Mg₂Rh₂As in #127; DFT (r2SCAN); Rh 4d orbital occupancy per atom 8.6; centre of gravity of the occupied Rh 4d states with respect to the Fermi energy -2.94 eV; As 4s orbital occupancy per atom 1.6; centre of gravity of the occupied As 4s states with respect to the Fermi energy -12.63 eV; As 4p orbital occupancy per atom 3.8; centre of gravity of the occupied As 4p states with respect to the Fermi energy -4.92 eV
Sr2Al2O5 in Ima2; DFT (r2SCAN); Al 3p orbital occupancy per atom 0.7; VBM-referenced center of mass of the occupied Al 3p partial DOS -3.73 eV; O 2p orbital occupancy per atom 5.3; VBM-referenced center of mass of the occupied O 2p partial DOS -2.35 eV
SmAlO₃ (samarium aluminate) in #62; DFT (r2SCAN); Sm 5d orbital occupancy per atom 1.2; VBM-referenced center of mass of the occupied Sm 5d partial DOS -2.58 eV; Al 3p orbital occupancy per atom 0.6; VBM-referenced center of mass of the occupied Al 3p partial DOS -3.79 eV; O 2p orbital occupancy per atom 5.0; VBM-referenced center of mass of the occupied O 2p partial DOS -2.11 eV
Cu₂CoSnSe₄ (copper cobalt tin selenide) in #121; DFT (r2SCAN); Sn 5p orbital occupancy per atom 2.0; Se 4p orbital occupancy per atom 4.7; VBM-referenced center of mass of the occupied Se 4p partial DOS -3.75 eV
Sr₂PtSi₃ in #191; DFT (r2SCAN); Pt 5d orbital occupancy per atom 9.2; centre of gravity of the occupied Pt 5d states with respect to the Fermi energy -3.42 eV; Si 3p orbital occupancy per atom 3.3; centre of gravity of the occupied Si 3p states with respect to the Fermi energy -2.83 eV
Pd₈Si₂As in #12; DFT (r2SCAN); Pd 4d orbital occupancy per atom 9.3; centre of gravity of the occupied Pd 4d states with respect to the Fermi energy -3.27 eV; Si 3p orbital occupancy per atom 2.7; centre of gravity of the occupied Si 3p states with respect to the Fermi energy -4.67 eV; As 4s orbital occupancy per atom 1.6; centre of gravity of the occupied As 4s states with respect to the Fermi energy -12.14 eV
Sc₄InSbN₂ in #187; DFT (r2SCAN); Sc 3d orbital occupancy per atom 1.7; centre of gravity of the occupied Sc 3d states with respect to the Fermi energy -2.60 eV; In 5s orbital occupancy per atom 1.2; centre of gravity of the occupied In 5s states with respect to the Fermi energy -5.19 eV; In 5p orbital occupancy per atom 2.3; centre of gravity of the occupied In 5p states with respect to the Fermi energy -2.19 eV
NiZn2Al in P63/mmc; DFT (r2SCAN); Ni 3d orbital occupancy per atom 9.0; centre of gravity of the occupied Ni 3d states with respect to the Fermi energy -2.20 eV; Zn 3d orbital occupancy per atom 10; centre of gravity of the occupied Zn 3d states with respect to the Fermi energy -7.58 eV; Al 3p orbital occupancy per atom 2.9; centre of gravity of the occupied Al 3p states with respect to the Fermi energy -3.91 eV
LaNiC₂ (lanthanum nickel carbide) in #9; DFT (r2SCAN); La 5d orbital occupancy per atom 2.0; centre of gravity of the occupied La 5d states with respect to the Fermi energy -3.70 eV; La 4f orbital occupancy per atom 0.2; centre of gravity of the occupied La 4f states with respect to the Fermi energy -2.99 eV; Ni 3d orbital occupancy per atom 8.7; centre of gravity of the occupied Ni 3d states with respect to the Fermi energy -2.76 eV
LaGaSe₂ in #5; r²SCAN+rVV10; Se 4p orbital occupancy per atom 4.5; VBM-referenced center of mass of the occupied Se 4p partial DOS -2.89 eV
HfRuPtCu in #47; DFT (r2SCAN); Cu 3d orbital occupancy per atom 9.7; centre of gravity of the occupied Cu 3d states with respect to the Fermi energy -2.90 eV
C2H8Cl6CuNZr in P21/c; r²SCAN+rVV10; Zr 4d orbital occupancy per atom 2.1; VBM-referenced center of mass of the occupied Zr 4d partial DOS -3.82 eV; C 2p orbital occupancy per atom 3.1; VBM-referenced center of mass of the occupied C 2p partial DOS -5.67 eV; Cl 3p orbital occupancy per atom 5.5; VBM-referenced center of mass of the occupied Cl 3p partial DOS -3.18 eV
Zr₃Au₄ in #139; DFT (r2SCAN); Zr 4d orbital occupancy per atom 3.1; centre of gravity of the occupied Zr 4d states with respect to the Fermi energy -2.22 eV; Au 5d orbital occupancy per atom 9.6; centre of gravity of the occupied Au 5d states with respect to the Fermi energy -5.23 eV
YSbTe in #139; r²SCAN+rVV10; Y 4d orbital occupancy per atom 2.0; Sb 5s orbital occupancy per atom 1.7; centre of gravity of the occupied Sb 5s states with respect to the Fermi energy -9.26 eV; Sb 5p orbital occupancy per atom 3.4; Te 5s orbital occupancy per atom 1.7; centre of gravity of the occupied Te 5s states with respect to the Fermi energy -10.90 eV
NbCoRu₂ in #123; DFT (r2SCAN); Nb 4d orbital occupancy per atom 4.2; centre of gravity of the occupied Nb 4d states with respect to the Fermi energy -3.02 eV; Co 3d orbital occupancy per atom 7.7; centre of gravity of the occupied Co 3d states with respect to the Fermi energy -2.22 eV; Ru 4d orbital occupancy per atom 7.3; centre of gravity of the occupied Ru 4d states with respect to the Fermi energy -2.77 eV
Ti₂CTe in #160; DFT (r2SCAN); Ti 3d orbital occupancy per atom 2.9; centre of gravity of the occupied Ti 3d states with respect to the Fermi energy -2.66 eV; C 2p orbital occupancy per atom 3.4; centre of gravity of the occupied C 2p states with respect to the Fermi energy -3.58 eV; Te 5s orbital occupancy per atom 1.7; centre of gravity of the occupied Te 5s states with respect to the Fermi energy -12.63 eV